crystal, case, theory, remark, isotropic ²⁹Si hyperfine coupling a [MHz], axial ²⁹Si hyperfine coupling b (A∥ = a + 2b) [MHz]
Si-I, "Si_i–B_Si center, charge 0, spin 1/2, about Cs symmetry, nucleus: Si with 4 Si at 2.32 to 2.38 Å, 4.58 Å from the atom with the most spin", PBEsol on HSE06 geometries, "this charge is never the stable one; rough, as it's sensitive to the k-mesh; the isotropic part lacks core polarization", -2.09, -2.91